Calculated properties

CaYCuSe$_2$S [Cmcm, orthorhombic]; r2SCAN+SOC; Δ$_{SO}$: 0.11 eV; spin splitting of the valence band: 0.00 meV; valence-band spin-splitting coefficient α: 0.00 eV Å; conduction band spin-splitting energy: 0.00 meV; conduction-band spin-splitting coefficient α: 0.00 eV Å
C$_7$H$_6$NNaO$_3$S$_2$ [P2$_1$2$_1$2$_1$, orthorhombic]; r2SCAN+rVV10; effective mass of electrons along the crystallographic b axis: 2.9 mₑ; electron effective mass along the a axis: 10 mₑ
Ca$_3$AgGa$_2$ [Cmmm, orthorhombic]; r2SCAN; resistivity–mean free path product along the worst axis: 13.8 ×10⁻¹⁶ Ω m²
Ca2Mn7P4 [Pmn21]; r2SCAN; free-carrier plasma frequency: 1.22 eV; root mean square (RMS) electron velocity on the Fermi surface: 1.10 ×10⁵ m/s; figure of merit ρ$_{0λ}$: 41.0 ×10⁻¹⁶ Ω m²; minimum unscreened plasma frequency: 0.87 eV; max. plasma freq.: 1.63 eV; resistivity–mean free path product along the best axis: 25.9 ×10⁻¹⁶ Ω m²
AgMg3Se4 [Pm-3m]; r2SCAN; formation energy per atom: -1.11 eV atom⁻¹
NbCoRuZn [F-43m, cubic]; r2SCAN; d ln μ/d ln V of the magnetic moment μ: 6.49; bulk modulus (K): 199 GPa
K3NaVBr6 [R-3m]; r2SCAN+U+rVV10 shifted to the HSE06 gap; direct absorption onset at α = 1 μm⁻¹: 4.94 eV; calculated optical absorption onset relative to E$_g$: 1.12 eV; direct absorption onset at α = 10 μm⁻¹: 5.67 eV; α$_{direct}$ at λ = 589 nm: 0.00 per μm; maximum theoretical PV efficiency for a 0.5-micrometer-thick absorber (direct absorption only): 0.0 %
SrZn2GaSi [Imm2]; r2SCAN; Sr 4d PDOS at E$_F$ (states/eV/Sr atom): 0.26; Zn 3d PDOS at E$_F$ (states/eV/Zn atom): 0.008; Ga 4s PDOS at E$_F$ (states/eV/Ga atom): 0.038; Ga 4p PDOS at E$_F$ (states/eV/Ga atom): 0.22; Si 3p PDOS at E$_F$ (states/eV/Si atom): 0.19